DFT results

We ran r2SCAN+SOC + Boltzmann transport with a constant mean free path on Li₃Au in Fm3̄m (r2SCAN structure) (remark: the same calculation in r2SCAN missed its lab check; the lattice has imaginary phonons at 295 K in one or more functionals; the mean Hall coefficient's sign depends on the scattering that is assumed) and found that its ordinary Hall coefficient for ωcτ ≪ 1 at 295 K (RH < 0 for electrons) is 0.426 ×10⁻¹⁰ m³/C.
We ran HSE06 + Boltzmann transport with a constant relaxation time on LiCu2P2 in I4/mmm (r2SCAN structure) (remark: the same calculation in r2SCAN missed its lab check on Hall coefficients for a constant mean free path) and found that its normal Hall coefficient at 295 K (low field along a, negative for n-type conduction) is 2.58 ×10⁻¹⁰ m³/C, its 295 K low-field ordinary Hall coefficient (B along c, electrons negative, holes positive) is 1.46 ×10⁻¹⁰ m³/C and its ordinary RH at 295 K (low-field limit, directional average, negative if electron-like) is 2.21 ×10⁻¹⁰ m³/C.